| formula | space group | case | theory | remark | result |
|---|---|---|---|---|---|
| wurtzite AlN | P63mc | Ge–Zn defect pair (Ge_Al–Zn_Al), charge 0, atom: Zn with 4 N at 2.00 to 2.06 Å, part of the defect | PBEsol ΔSCF on r2SCAN geometries | such values missed their lab check, which had only other elements | core-level Zn 2p binding-energy shift (relative to Zn on Al's site at charge -1) 0.55 eV |
| ceria (CeO2) | - | Re incorporated on the Ce sublattice | r2SCAN | the spin is unsure; this charge state isn't settled | local moment on the Re atom (charge +2, in its PAW sphere) 0.61 μB; local moment on the Re atom (charge +1, in its PAW sphere) 1.22 μB |
| (111)-oriented silicon passivated with one hydrogen atom on each topmost atom | - | ordered monolayer of the alkene C9H10 (Si-H* + R-CH=CH2 → Si-CH2CH2R*, R = benzyl), surface density 5.21 molecules per nm², 2 in each cell | rev-vdW-DF2 | - | mean number of bonds to the surface 1 per molecule; mean bond length from the molecule's C to the surface's Si 1.92 Å |
| attack of aqueous F⁻, accompanied by NH4⁺, that breaks the Si–Si bond of the Si cluster model SiH(OH)2-SiH3 | - | 3 extra explicit H2O, [preassociated etchant] = 1 M, associative mechanism | PBE0-D3(BJ)/SMD//B3LYP-D4 | this method missed its lab check; in ωB97M-V/SMD it lies below a neighboring minimum, so is no barrier from that side | Gibbs energy of the third transition state relative to the separated reactants (H transfer, 25 °C) 24.1 kJ/mol |
| interstitial oxygen near the interface between amorphous La2O3 and the underlying amorphous SiO2 | - | in amorphous La2O3, 4.4 Å from interface 1, coordinated by 2 La and 1 Si in charge state +2 and by 2 La and 1 Si in charge state -2 | TASK | one site in one model; a metastable level in HSE06; includes a wider rearrangement of the stack; the defect moves or rebonds away from this site; the same calculation in HSE06 missed its lab check | transition level above valence band of amorphous La2O3 (0/-1) 1.44 eV |
| Ni(Me-amd)2 adsorbed on Al/Ni-terminated NiAl(110) precovered with 12.2 Al per nm² | - | 1.64 nm² cell, Me-amd: N,N'-dimethylacetamidinate | rev-vdW-DF2 | this method missed its lab check on clean surfaces; the surface itself rearranges; an adsorbed state may be short-lived | adsorption energy (negative if bound) -4.80 eV; change in adsorption energy from the clean surface (positive if weaker) -1.47 eV |
| α-Al2O3 | R-3c | Ga–Ge defect pair (Ga_Al–Ge_Al), net charge +1 e | r2SCAN | - | Bader charge of O (mean over 3 atoms 1.5 Å from the defect's centre) -1.51 e; Bader charge of O (mean over 3 atoms 2.7 Å from the defect's centre) -1.56 e; Bader charge of O (mean over 3 atoms 2.8 Å from the defect's centre) -1.54 e; Bader charge of Al (mean over 5 atoms 2.9 Å from the defect's centre) 2.52 e |
| Cu substituting for Mo at the coincidence interface of tetragonal MoSi2(110) with Ti(0001) | - | one solute atom per 0.71 nm², matched at 4:9 surface cells, rotated by 0.1°, Ti strained by 2.8% and 2.5% | r2SCAN | not checked against measurements; an idealized interface, with no sites tried inside the Ti; the conductor would break within itself first | free-surface segregation energy from a substitutional site in bulk MoSi2 (negative if bound) (solute on the Ti fracture surface) -1.36 eV |
| amorphous oxide of In and Ga in the atomic ratio 1:1 | - | Ga atom (bonded to 4 O; 3.10 Å from the defect) at an O vacancy with one H 3.7 Å away (charge -1; as H on metal; the missing O was bonded to 1 In and 2 Ga; the metals nearest to the vacant site are In at 1.5 Å, In at 2.0 Å, In at 2.4 Å, In at 3.3 Å and Ga at 3.3 Å) | LAK on r2SCAN geometries | such values missed their lab check; a learned potential made the glass; it may ionize in a larger cell; metals trap two of the electrons, and in HSE06 such forms are almost never as stable as charge +1 | quadrupole coupling C_Q of ⁷¹Ga -8.7 MHz |
| aqueous [WOF(OH)2(H2O)2]/[WF(OH)4(H2O)]⁻ redox couple | - | - | ωB97M-V/SMD//B3LYP-D4 with no outer waters and a literature proton hydration energy | this method missed its lab check; the method's mean absolute error on like measurements is 0.49 V | standard reduction potential vs SHE -1.15 V |
| Sb-for-Si substitution near the SiO2/Si3N4 interface | - | 1.3 Å into the amorphous SiO2 from interface 2, at a site bonded to 1 N + 3 O, Fermi level at the VBM of amorphous Si3N4, against rhombohedral Sb and Si | HSE06 | one site in one model; not checked against measurements | formation energy (charge +1) 5.13 eV; formation energy (charge 0) 5.42 eV; formation energy (charge -1) 6.48 eV |
| clean Ru(0001) | - | band of the skeletal bend at CH bonded to two C, Pt and Ru (mixed with the bend of CH bonded to two C, Pt and Ru; the higher in wavenumber of 2 such; one mode per cell) at the reacting site after the step Pt(MeCp)Me3 → C9H15Pt* + H* (Pt(MeCp)Me3 dissociates at a C-H bond of the ring's methyl), in-plane cell area of 1.0 nm² | r2SCAN+rVV10 | such values missed their lab check in r2SCAN+rVV10; the product may have lower forms | harmonic wavenumber 886 cm-1 |